At the r2SCAN+rVV10 level, glassy Zr<sub>0.6</sub>La<sub>0.4</sub>O<sub>1.1</sub>N<sub>0.47</sub> (remark: a learned potential made the glass; this method failed its lab check; its conductivities tend to be low) shows a Allen-Feldman thermal conductivity at 300 K of 0.786 W/(m K) and a thermal diffusivity at 300 K of 0.362 mm²/s.

According to r2SCAN+rVV10, glassy SnO<sub>2</sub>-Ga<sub>2</sub>O<sub>3</sub>-In<sub>2</sub>O<sub>3</sub> (molar ratio 78.8:17.6:3.6) (remark: a learned potential made the glass; this method failed its lab check; its conductivities tend to be low) has a Allen-Feldman thermal conductivity at 300 K of 0.867 W/(m K) and a thermal diffusivity at 300 K of 0.342 mm²/s.

According to r2SCAN+rVV10, glassy Al<sub>2</sub>O<sub>3</sub>–B<sub>2</sub>O<sub>3</sub>–SiO<sub>2</sub> (42.3 mol% Al<sub>2</sub>O<sub>3</sub>, 20.3 mol% B<sub>2</sub>O<sub>3</sub>, 37.4 mol% SiO<sub>2</sub>) (remark: a learned potential made the glass; this method failed its lab check; its conductivities tend to be low) has a Allen-Feldman thermal conductivity at 300 K of 0.939 W/(m K) and a thermal diffusivity at 300 K of 0.468 mm²/s.

According to r2SCAN+rVV10, glassy Al<sub>2</sub>O<sub>3</sub>–HfO<sub>2</sub>–MgO (24.2 mol% Al<sub>2</sub>O<sub>3</sub>, 46 mol% HfO<sub>2</sub>, 29.8 mol% MgO) (remark: a learned potential made the glass; this method failed its lab check; its conductivities tend to be low) has a Allen-Feldman thermal conductivity at 300 K of 0.969 W/(m K) and a thermal diffusivity at 300 K of 0.374 mm²/s.

According to r2SCAN+rVV10, glassy TiO<sub>2</sub>–Nb<sub>2</sub>O<sub>5</sub>–SiO<sub>2</sub>–La<sub>2</sub>O<sub>3</sub> (78.9 mol% TiO<sub>2</sub>, 11.4 mol% Nb<sub>2</sub>O<sub>5</sub>, 6.9 mol% SiO<sub>2</sub>, 2.9 mol% La<sub>2</sub>O<sub>3</sub>) (remark: a learned potential made the glass; this method failed its lab check; its conductivities tend to be low) has a Allen-Feldman thermal conductivity at 300 K of 1.00 W/(m K) and a thermal diffusivity at 300 K of 0.413 mm²/s.

At the r2SCAN+rVV10 level, glassy Sn<sub>12</sub>Ge<sub>25</sub>Te<sub>63</sub> (at.%) (remark: a learned potential made the glass; this method failed its lab check; its conductivities tend to be low) shows a Allen-Feldman thermal conductivity at 300 K of 0.150 W/(m K) and a thermal diffusivity at 300 K of 0.123 mm²/s.

At the r2SCAN+rVV10 level, glassy HfO<sub>2</sub>–Y<sub>2</sub>O<sub>3</sub>–Al<sub>2</sub>O<sub>3</sub> (61.1 mol% HfO<sub>2</sub>, 21.5 mol% Y<sub>2</sub>O<sub>3</sub>, 17.4 mol% Al<sub>2</sub>O<sub>3</sub>) (remark: a learned potential made the glass; this method failed its lab check; its conductivities tend to be low) shows a Allen-Feldman thermal conductivity at 300 K of 0.842 W/(m K) and a thermal diffusivity at 300 K of 0.344 mm²/s.

At the r2SCAN+rVV10 level, glassy B<sub>17</sub>H<sub>30</sub>N<sub>38</sub>Si<sub>15</sub> (1.950 g/cm3) (remark: a learned potential made the glass; this method failed its lab check; its conductivities tend to be low) shows a Allen-Feldman thermal conductivity at 300 K of 0.756 W/(m K) and a thermal diffusivity at 300 K of 0.419 mm²/s.

At the r2SCAN+rVV10 level, glassy SiO<sub>2</sub>–CaO–La<sub>2</sub>O<sub>3</sub> (67.4 mol% SiO<sub>2</sub>, 22.1 mol% CaO, 10.5 mol% La<sub>2</sub>O<sub>3</sub>) (remark: a learned potential made the glass; this method failed its lab check; its conductivities tend to be low) shows a Allen-Feldman thermal conductivity at 300 K of 0.702 W/(m K) and a thermal diffusivity at 300 K of 0.356 mm²/s.

According to r2SCAN+rVV10, glassy CaO–B<sub>2</sub>O<sub>3</sub>–Al<sub>2</sub>O<sub>3</sub> (52.9 mol% CaO, 25.7 mol% B<sub>2</sub>O<sub>3</sub>, 21.3 mol% Al<sub>2</sub>O<sub>3</sub>) (remark: a learned potential made the glass; this method failed its lab check; its conductivities tend to be low) has a Allen-Feldman thermal conductivity at 300 K of 0.826 W/(m K) and a thermal diffusivity at 300 K of 0.386 mm²/s.

According to r2SCAN+rVV10, glassy B<sub>37</sub>H<sub>31</sub>N<sub>32</sub> (2.405 g/cm3) (remark: a learned potential made the glass; the glass is under strong stress; this method failed its lab check; its conductivities tend to be low) has a Allen-Feldman thermal conductivity at 300 K of 1.51 W/(m K) and a thermal diffusivity at 300 K of 0.659 mm²/s.

At the r2SCAN+rVV10 level, glassy SiO<sub>2</sub>–La<sub>2</sub>O<sub>3</sub>–TiO<sub>2</sub> (65.9 mol% SiO<sub>2</sub>, 17.6 mol% La<sub>2</sub>O<sub>3</sub>, 16.5 mol% TiO<sub>2</sub>) (remark: a learned potential made the glass; this method failed its lab check; its conductivities tend to be low) shows a Allen-Feldman thermal conductivity at 300 K of 0.692 W/(m K) and a thermal diffusivity at 300 K of 0.342 mm²/s.

At the r2SCAN+rVV10 level, glassy HfO<sub>2</sub>–Al<sub>2</sub>O<sub>3</sub>–La<sub>2</sub>O<sub>3</sub>–ZrO<sub>2</sub> (57.9 mol% HfO<sub>2</sub>, 16.4 mol% Al<sub>2</sub>O<sub>3</sub>, 9.4 mol% La<sub>2</sub>O<sub>3</sub>, 16.4 mol% ZrO<sub>2</sub>) (remark: a learned potential made the glass; this method failed its lab check; its conductivities tend to be low) shows a Allen-Feldman thermal conductivity at 300 K of 0.815 W/(m K) and a thermal diffusivity at 300 K of 0.333 mm²/s.

At the r2SCAN+rVV10 level, glassy Si<sub>16</sub>Sb<sub>12</sub>Te<sub>49</sub>S<sub>23</sub> (at.%) (remark: a learned potential made the glass; this method failed its lab check; its conductivities tend to be low) shows a Allen-Feldman thermal conductivity at 300 K of 0.118 W/(m K) and a thermal diffusivity at 300 K of 0.105 mm²/s.

At the r2SCAN+rVV10 level, glassy In<sub>2</sub>O<sub>3</sub>-ZnO (molar ratio 38.9:61.1) (remark: a learned potential made the glass; this method failed its lab check; its conductivities tend to be low) shows a Allen-Feldman thermal conductivity at 300 K of 0.782 W/(m K) and a thermal diffusivity at 300 K of 0.304 mm²/s.

At the r2SCAN+rVV10 level, glassy Ge<sub>19</sub>Si<sub>22</sub>As<sub>7</sub>Se<sub>52</sub> (at.%) (remark: a learned potential made the glass; this method failed its lab check; its conductivities tend to be low) shows a Allen-Feldman thermal conductivity at 300 K of 0.173 W/(m K) and a thermal diffusivity at 300 K of 0.130 mm²/s.

At the r2SCAN+rVV10 level, glassy 12.1Na<sub>2</sub>O·13.5K<sub>2</sub>O·15.9BaO·4.3Al<sub>2</sub>O<sub>3</sub>·54.2P<sub>2</sub>O<sub>5</sub> (remark: a learned potential made the glass; this method failed its lab check; its conductivities tend to be low) shows a Allen-Feldman thermal conductivity at 300 K of 0.443 W/(m K) and a thermal diffusivity at 300 K of 0.235 mm²/s.

At the r2SCAN+rVV10 level, amorphous Hf88Mg12 oxide (remark: a learned potential made the glass; this method failed its lab check; its conductivities tend to be low) shows a Allen-Feldman thermal conductivity at 300 K of 0.829 W/(m K) and a thermal diffusivity at 300 K of 0.324 mm²/s.

According to r2SCAN+rVV10, glassy Ta<sub>2</sub>O<sub>5</sub>–Y<sub>2</sub>O<sub>3</sub>–TiO<sub>2</sub> (55.7 mol% Ta<sub>2</sub>O<sub>5</sub>, 33 mol% Y<sub>2</sub>O<sub>3</sub>, 11.3 mol% TiO<sub>2</sub>) (remark: a learned potential made the glass; this method failed its lab check; its conductivities tend to be low) has a Allen-Feldman thermal conductivity at 300 K of 0.773 W/(m K) and a thermal diffusivity at 300 K of 0.328 mm²/s.

According to r2SCAN+rVV10, amorphous As29Ge15S46Te10 (remark: a learned potential made the glass; this method failed its lab check; its conductivities tend to be low) has a Allen-Feldman thermal conductivity at 300 K of 0.166 W/(m K) and a thermal diffusivity at 300 K of 0.124 mm²/s.

At the r2SCAN+rVV10 level, glassy HfO<sub>2</sub>–Al<sub>2</sub>O<sub>3</sub>–La<sub>2</sub>O<sub>3</sub> (67.5 mol% HfO<sub>2</sub>, 22.5 mol% Al<sub>2</sub>O<sub>3</sub>, 9.9 mol% La<sub>2</sub>O<sub>3</sub>) (remark: a learned potential made the glass; this method failed its lab check; its conductivities tend to be low) shows a Allen-Feldman thermal conductivity at 300 K of 0.797 W/(m K) and a thermal diffusivity at 300 K of 0.325 mm²/s.

According to r2SCAN+rVV10, amorphous C60B30H10 at 1.807 g/cm³ (remark: a learned potential made the glass; this method failed its lab check; its conductivities tend to be low) has a Allen-Feldman thermal conductivity at 300 K of 1.36 W/(m K) and a thermal diffusivity at 300 K of 0.782 mm²/s.

According to r2SCAN+rVV10, glassy SiO<sub>2</sub>–Y<sub>2</sub>O<sub>3</sub>–Al<sub>2</sub>O<sub>3</sub> (69.3 mol% SiO<sub>2</sub>, 19.6 mol% Y<sub>2</sub>O<sub>3</sub>, 11.1 mol% Al<sub>2</sub>O<sub>3</sub>) (remark: a learned potential made the glass; this method failed its lab check; its conductivities tend to be low) has a Allen-Feldman thermal conductivity at 300 K of 0.793 W/(m K) and a thermal diffusivity at 300 K of 0.388 mm²/s.

According to r2SCAN+rVV10, glassy Ta<sub>2</sub>O<sub>5</sub>–HfO<sub>2</sub> (55 mol% Ta<sub>2</sub>O<sub>5</sub>, 45 mol% HfO<sub>2</sub>) (remark: a learned potential made the glass; this method failed its lab check; its conductivities tend to be low) has a Allen-Feldman thermal conductivity at 300 K of 0.708 W/(m K) and a thermal diffusivity at 300 K of 0.309 mm²/s.